DFT results

TiMnB4 (P6/mmm) by r2SCAN -> bulk modulus B_0 235 GPa
smithite (AgAsS₂) (No. 15) by r2SCAN -> formation energy from the elements -0.2 eV/atom